| crystal | symmetry | case | theory | remark | ¹⁷⁷Hf Fermi contact hyperfine interaction [MHz] | ¹⁷⁷Hf anisotropic hyperfine parameter b (A∥ = a + 2b) [MHz] |
|---|---|---|---|---|---|---|
| monoclinic HfO2 | - | interstitial Li adjacent to a Sr dopant on a Hf site, charge 0, spin 1/2, about C1 symmetry, nucleus: Hf with 7 O at 2.02 to 2.21 Å, 2.2 Å from the atom with the most spin | DD-PBE0 on HSE06 geometries | this charge is never the stable one; the isotropic part lacks core polarization | -8.83 | -0.34 |
| tetragonal HfSiO4 | I41/amd | La dopant on a Hf site, charge 0, spin 1/2, about C1 symmetry, nucleus: Hf with 8 O at 2.03 to 2.30 Å, 2.09 Å from the atom with the most spin | r²SCAN on HSE06 geometries | the defect's images may have set the spin's place; the isotropic part lacks core polarization | -15.8 | -0.54 |
| ordered Hf0.5Zr0.5O2 | Pc | Y dopant on a Hf site adjacent to a Sr dopant on a Hf site, polar orthorhombic phase, Hf and Zr in alternate (001) planes, charge 0, spin 1/2, about C1 symmetry, nucleus: Hf with 7 O at 1.96 to 2.25 Å, 3.14 Å from the atom with the most spin | HSE06 hybrid DFT | a lower, rearranged state exists; the isotropic part lacks core polarization | -5.47 | -0.14 |